compound & symmetry & system & method & remark & result \\
\hline
NH3(ad) + Cl(ad) → NH2(ad) + HCl(ad) on RhSi(011) (MnP prototype, Si termination, b < a < c) & - & - & rev-vdW-DF2 & - & N–H distance in the transition state, breaking bond 2.62 angstrom; d_TS(H-Cl), forming bond 1.31 angstrom; modulus of the imaginary harmonic frequency of the transition structure on a rigid slab 234 cm⁻¹; Bader charge on the adsorbate in the transition state (net) -0.76 e; change in forward activation energy on including zero-point energy -0.19 eV \\
isolated Co⁰–Cd⁰ atom pair & - & lowest electronic state found, spin-unrestricted & scalar-relativistic ωB97M-V & unlike r2SCAN's & N_α − N_β at R = 0.45 Å 1 \\
Co at the Σ7 (111) twist grain boundary in fcc Cu & - & 0.86 solute atoms per nm² & RPBE & the same calculation in r2SCAN missed its lab check; the solute's site lies off the boundary plane & impurity segregation energy at its preferred segregation site, relative to its preferred site in bulk copper (negative if bound) 0.00 eV \\
uncovered (0001) face of ruthenium & - & N atom (bonded to N) of intact adsorbed N2, coverage 0.99 per nm² & r²SCAN on r²SCAN+rVV10 geometries & - & ground-state QTAIM charge of N 0.33 e; Bader charge on core-ionised N, counting the hole's positive charge -0.65 e; ΔN_Bader of the adsorbate (core-hole state minus ground state, overestimates charge transfer) 1.01 \\
bixbyite In2O3 & - & F_{i}-H_{i}, charge 0, C1 symmetry, local vibrational mode: the 6th highest of 6, mostly of atoms other than the defect's H and F & DFT-r2SCAN & its lab check passed, but had no case like this; may lie within the host's longitudinal optical band & harmonic vibrational frequency 635 cm⁻¹ \\
isolated Sn⁰–Os⁰ atom pair & - & lowest electronic state found, relative to the separate atoms & scalar-relativistic r²SCAN & not checked against measurements; lacks spin-orbit coupling, which matters here & interaction energy ΔE_int at 1.8 Å 6.323 eV; interaction energy ΔE_int at 2 Å -0.205 eV; interaction energy ΔE_int at 2.2 Å -2.693 eV \\
GaN(0001) with 75% of the surface Ga atoms terminated by OH and 25% by H2O, after replacement of 1.0 OH/nm² with F & - & reaction OH(surface) + 1/2 F2(g) → F(surface) + 1/2 O2(g) + 1/2 H2(g), 1.05 nm² cell & HSE06//r²SCAN+rVV10 & not checked against measurements; the polar slab has an unscreened field; the starting surface has a lower form & mean differential reaction energy over the range from zero to this coverage -0.70 eV \\
CoSi & P213, no. 198 & randomly distributed C_Si substitutional defects, 12.0 per 100 lattice sites, or 24% of the Si sites & DFT-PBEsol & many defects may have changed form on relaxing; not fully relaxed & DOS at E_F 0.30 states/(eV atom) \\
the gas-phase dissociative ionization e⁻ + InH2(OH) → InH(OH)⁺ + H + 2 e⁻ & - & - & B2GP-PLYP-D3(BJ)//ωB97X-D3(BJ) & not checked against measurements & thermochemical onset at 0 K 9.94 eV \\
gaseous SnClI2 & - & name: chlorodiiodotin & binary-encounter-Bethe (BEB) theory on Hartree-Fock orbitals with an ωB97M-V threshold & not checked against measurements & total electron ionization cross section at 10 eV 0.194 Å²; total electron ionization cross section at 12 eV 1.34 Å²; total electron ionization cross section at 15 eV 4.42 Å²; total electron ionization cross section at 20 eV 8.91 Å²; total electron ionization cross section at 30 eV 13.9 Å²; total electron ionization cross section at 50 eV 16.8 Å² \\
bare TiN(100) surface & - & MoO2Cl2 adsorbed on a full inhibitor layer of 1,3-dimethylimidazol-2-ylidene (bound by IMe → C5H7N2* + ½ H2; 3.4 per nm²), less one molecule per cell,, 1.78 nm² cell & optB88-vdW//r²SCAN+rVV10 & not checked against measurements; its electronic state is in doubt & molecular adsorption energy, E(surface + molecule) − E(surface) − E(molecule) -4.36 eV \\
Re_Mo with an adjacent S vacancy in freestanding single-layer 2H-MoS2 & - & - & rev-vdW-DF2 & such values missed their lab check & E(0/+1) - E_VBM 0.49 eV; E_CBM - E(0/+1) 1.24 eV; defect level ε(+1/0) with respect to the vacuum level -5.67 eV; E(-1/0) - E_VBM 1.65 eV; E_CBM - E(-1/0) 0.07 eV; defect level ε(0/-1) with respect to the vacuum level -4.51 eV \\